Within DFT (r2SCAN), Rb2Hg(SeO3)2 (R-3m) is found to have a volume of 17.6 Å3/atom.

Mg$_{2}$PtSi (F$\bar{4}$3m) was studied in DFT (r2SCAN), where its calculated energy band gap equals 0.00 eV.

AgCd$_{2}$ScTe$_{4}$ (R3m) was studied in DFT (r2SCAN), where its volume equals 32.2 Å3/atom.

Rb3KAs2O5 (Cm) was studied in DFT (r2SCAN), where its net magnetic moment μ equals 0.00 μB/atom.

Mg2WTe2Cl4 (R3m) was studied in r2SCAN+rVV10, where its heat of formation equals -1.50 eV atom⁻¹.

VRuIrZn (P4/nmm) was studied in DFT (r2SCAN), where its heat of formation equals -0.45 eV atom⁻¹.

Within DFT (r2SCAN), LiSmO$_{2}$ (C2/m) is found to have a heat of formation of -3.07 eV atom⁻¹.

RbLaO$_{2}$ (R$\bar{3}$m) was studied in r2SCAN+rVV10, where its rigidity modulus equals 38 GPa and its elastic modulus (E) equals 98 GPa.